Simulation summary

Q: What does RPBE//r2SCAN+rVV10 give for the reaction MoF6 → MoF5* + F* on NiAl (110), bare (0.92 nm² cell) (remark: r2SCAN+rVV10 missed its lab check on barriers; a higher saddle may lie on the way; a lower path may exist; other bonds change too)?
A: The TS energy relative to separated reactants is -1.18 eV.